Simulation summary

moncheite (PtTe₂) by LDA → electronic density of states near the Fermi level (within about 0.4 eV) 0.394 states/eV per atom
LiYCu₂P₂ (space group P3̄m1, No. 164), (101̄0) facet, 3.4 Å slab by PBEsol → specific surface energy 1.72 J/m^2
In4Se3S (space group Pm), sheet, 1 layer by SCAN+rVV10 (remark: doubtful: it includes the strain energy of another functional's geometry) → E_f -0.59 eV atom⁻¹
Pd₃AuP₈ (space group R3̄, No. 148) by vdW-DF-C09 (remark: doubtful: it includes the strain energy of another functional's geometry) → E_f -0.28 eV atom⁻¹
AlB3N4 (space group P-43m), neutral Al vacancy, 64-atom cell by HSE06 → theoretical widest gap in the density of states around E_F 2.242 eV, theoretical energy gap between occupied and unoccupied states 2.116 eV, total spin moment m_s of the cell 3 μ_B, maximum local spin moment 0.501 μ_B
Zr4AuGaN2 (space group P-6m2), (11-20) surface, 8.1 Å film by HSE06 → E_vac − E_F 3.06 eV
WIr₂Co (space group Amm2, No. 38) by r2SCAN → electronic density of states near the Fermi level (within about 0.4 eV) 0.496 states/eV per atom, electron spin polarization in an energy window around E_F 10.98 %, maximum local spin moment 1.501 μ_B
InGa₂AlSe₄ (space group P3m1, No. 156), neutral gallium-site vacancy (site 4 of 4), 48-atom supercell, elemental reference states by HSE06+D3(BJ) (remark: doubtful: it includes the strain energy of another functional's geometry) → E_form 2.96 eV
BaZrIr (space group P4/nmm, No. 129) by r2SCAN+rVV10 → electronic density of states near the Fermi level (within about 0.4 eV) 0.895 states/eV per atom
Al₂Si₂SO₅ (space group Cm, No. 8) by SevenNet-l3i5 (machine-learned potential) → S-wave velocity of the polycrystalline material 4.525 km/s, Θ_D (elastic) 650.0 K
zircon LuVO₄, lutetium-site silver, sublattice concentration 1/6 by r2SCAN+D3(BJ)-ATM → total spin moment m_s of the cell 0.000 μ_B, maximum local spin moment 0.373 μ_B
Cd₂HgS₃ (space group Cm, No. 8), neutral sulfur-site vacancy (site 4 of 6), 36-atom supercell by M11 → theoretical widest gap in the density of states around E_F 6.841 eV, theoretical energy gap between occupied and unoccupied states 6.841 eV
Ta2NbMoSe8 (space group Imm2), neutral Ta interstitial, 24-atom cell, from the pure elements by HSE06 (remark: doubtful: it includes the strain energy of another functional's geometry) → E_form -1.13 eV
Zr₄MoIn₃ (space group P4/mmm, No. 123), zirconium-site tantalum (13-fold site), sublattice concentration 1/16 by HSE06 → energy of substitution 0.32 eV
Ca₃N₂ (space group R3̄c, No. 167), calcium-site bismuth, sublattice concentration 1/18 by DD-RSH-CAM → theoretical widest gap in the density of states around E_F 1.161 eV, theoretical energy gap between occupied and unoccupied states 1.161 eV, total spin moment m_s of the cell 1 μ_B, maximum local spin moment 0.189 μ_B [measured: undoped Ca3N2 (α, anti-bixbyite, Ia-3): band gap 1.55 eV]
Hf₄ZrC₅ (space group I4/m, No. 87) by HSEsol → electronic density of states near the Fermi level (within about 0.2 eV) 0.097 states/eV per atom
SrCuBi (space group P-6m2), (11-20) surface, 4.5 Å film by HSE06 → theoretical band gap E_g 0.58 eV
SrCaLaFe₃O₉ (space group P3m1, No. 156) by SevenNet-l3i5 (machine-learned potential) → average volume per atom 11.8 Å³/atom
HMnNiO₃ (space group Cmc2₁, No. 36) by HSE06 → theoretical widest gap in the density of states around E_F 3.462 eV, theoretical energy gap between occupied and unoccupied states 3.462 eV, maximum local spin moment 3.736 μ_B
TiV₂NiSi₂ (space group R3̄m, No. 166), neutral nickel-site vacancy, 24-atom supercell, elemental reference states by optB88-vdW (remark: doubtful: it includes the strain energy of another functional's geometry) → E_form 0.12 eV
ScAlN₂ (space group P4/nmm, No. 129), (101) facet, 11.5 Å slab by r2SCAN+rVV10 → electron affinity χ 2.84 eV
Cd4Hg2SSe5 (space group R3), neutral Hg vacancy (site 2 of 2), 24-atom cell by PBEsol (remark: doubtful: the moment doesn't fit the electron count, so bands are partly filled on this k-mesh) → theoretical widest gap in the density of states around E_F 0.249 eV, theoretical energy gap between occupied and unoccupied states 0.000 eV
KNa₂P (space group Fm3̄m, No. 225), (110) facet, 5.1 Å slab by vdW-DF-cx (remark: doubtful: it includes the strain energy of another functional's geometry) → specific surface energy 0.37 J/m^2
tetragonal KBH₄, (001) facet, 6.5 Å slab by PBEsol → theoretical band gap E_g 5.76 eV
HfCoSi (space group Pnma, No. 62), (010) facet, 7.6 Å slab by PBEsol → specific surface energy 2.77 J/m^2
BaHfAsPO₈ (space group Cm, No. 8) by HSE06 → average nearest-neighbor distance around P (CN = 4) 1.533 Å, average nearest-neighbor distance around As (CN = 4) 1.682 Å
PtAl₄Si (space group P4/mmm, No. 123), neutral silicon-site vacancy, 24-atom supercell, elemental reference states by PBEsol → E_form 0.95 eV
Y₇LuC₃N (space group R3m, No. 160) by r2SCAN → average volume per atom 22.2 Å³/atom
NbVO₅ (space group P2₁/m, No. 11), (010) facet, 9.2 Å slab by HISS → theoretical band gap E_g 3.86 eV
Pb₅HgTe₆ (space group C2/m, No. 12) by PET-MAD-S 1.6 (machine-learned potential) → E_f -0.44 eV atom⁻¹
Pu₂Pd₂In (space group P4/mbm, No. 127) by SOGGA (remark: not the ground state; doubtful: it includes the strain energy of another functional's geometry) → E_f -0.48 eV atom⁻¹
Ti₂TaW₂Mo₄ (space group C2/m, No. 12), (001) facet, 13.4 Å slab by EAM (force field) → specific surface energy 1.72 J/m^2